Simulation summary

zinc(II) selenide in Fm3̄m | a search for surface states (r2SCAN+rVV10, from the crystal's gap and with no slab) (remark: with no slab calculated) | computed semilocal surface band gap 0.00 eV
ordered Rb₀.₅Na₂.₅Bi in P3m1 | r2SCAN+rVV10 | shear modulus 9 GPa | Young's modulus 22 GPa
CaMg2Bi2 in P-3m1 | the study of doping limits (r2SCAN, against HSE06's band edges) | n-type doping limit below the conduction-band bottom -0.12 eV | p-type doping limit above the valence-band top -0.50 eV
magnesium cadmium telluride (Mg₂CdTe₃) in Cmc2₁ | r2SCAN | computed band gap 2.46 eV